Simulation summary

compound  symmetry  system  method  remark  result  measured
(OF2)(CF4)  Cm, no. 8  -  r2SCAN+rVV10  -  ΔEf -1.28 eV per atom  -
RhIrSe3  P2_1/c, no. 14  -  r2SCAN+rVV10  -  compression modulus 151 GPa  -
In2Se3  P63mc  -  optB86b-vdW  -  density 6.05 g cm⁻³; E_compound − E_competing phases 5 meV per atom  In2Se3 (orthorhombic): density 5.67 g/cm³
KLiMgSiS4  I-4, no. 82  -  r2SCAN+rVV10  -  compression modulus 39 GPa  -
MgZrSb  P4/nmm, no. 129  spin-orbit: if heavy  the Boltzmann equation for a metal (r2SCAN, scaled by Ziman's formula, with PBEsol's spin-orbit correction)  -  phonon-limited resistivity at 77 K from the Ziman formula (r2SCAN, including any spin-orbit correction) 2.23 micro-ohm cm  -
Sr2AuSi3  Pmma, no. 51  -  r2SCAN meta-GGA  -  shear modulus of elasticity 53 GPa; elastic modulus (E) 126 GPa  -
Ag4HgP12  P21/c  -  r2SCAN meta-GGA  -  volume 19.8 Å³ per atom  -
YReBeB3  Pbam, no. 55  -  r2SCAN meta-GGA  -  compression modulus 202 GPa  -
CdSnN2  Pna21  -  HSE06 hybrid DFT  -  computed bandgap 0.84 eV  -
GeAs  P6_3/mmc, no. 194  -  HSE06+D3  -  net magnetic moment μ 0.00 μB/atom  -
Tl2BeSiS4  C2, no. 5  -  r2SCAN meta-GGA  -  ΔEf -0.80 eV per atom  -
Li4RhH5  I4/m, no. 87  -  anisotropic Eliashberg theory in PBEsol  -  superconducting transition temperature from anisotropic Eliashberg theory 5.9 K  -
SrLa3Mn4Sn4(1 0 1)  Pm, no. 6  -  r2SCAN meta-GGA  -  surface energy per unit area 0.79 J/m^2  -
Tb2GeH3  Cmcm, no. 63  -  r2SCAN meta-GGA  -  compression modulus 86 GPa  -
TaMoN  P4/nmm, no. 129  -  r2SCAN meta-GGA  -  ΔEf -0.89 eV per atom  -
Ca3Mg6Ge2Si3(11-22)  P6_3/m, no. 176  -  r2SCAN meta-GGA  may be polar  surface energy per unit area 0.94 J/m^2  -
CaZr4P5  R-3m, no. 166  -  r2SCAN, from the optical spectrum  -  plasma frequency of the conduction electrons 3.65 eV  -
Nb3V2O6  P6_3/mcm, no. 193  -  Meep, on r2SCAN+U  -  WGP extinction ratio at 365 nm 24.3 dB; WGP transmission T (λ = 365 nm) 67 %  -
RbBa2Al5Si3O16  P1  -  r2SCAN meta-GGA  -  density 3.39 g cm⁻³; E_compound − E_competing phases 50 meV per atom; E_coh per atom 6.21 eV per atom  -
LuMoO3  Pnma  -  r2SCAN+U  -  shear modulus of elasticity 65 GPa; elastic modulus (E) 175 GPa  -
Zn2InPSe2  P3m1  temperature: 300  HSE06 hybrid DFT  -  lattice thermal cond. κ_latt ∥ c (T = 300 K, HSE06, Boltzmann eq.) 12.59 W/(m K)  -
CsTaB2O6  Pmn2_1, no. 31  -  r2SCAN meta-GGA  -  static dielectric constant ε0 14.1  -
Co2AlGe2  P-3m1, no. 164  -  r2SCAN+rVV10  -  net magnetic moment μ 0.00 μB/atom  -
NaGaO2  Pna2_1, no. 33  temperature: 300  HSE06 hybrid DFT  -  largest eigenvalue of the κl tensor at 300 K (HSE06 + BTE) 10.76 W/(m K); mean phonon thermal conductivity κph at 300 K for isotopically pure material (Boltzmann transport, HSE06) 9.91 W/(m K); HSE06-BTE ratio of four-phonon to total scattering for heat-conducting modes at T = 300 K 6.9 %; phonon MFP at 50% of cumulative κL at 300 K from the HSE06 Boltzmann transport equation 58.4 nm; κL along a at 300 K (HSE06, BTE) 8.65 W/(m K); lattice thermal conductivity along the b axis at 300 K from the Boltzmann transport equation with HSE06 10.76 W/(m K)  -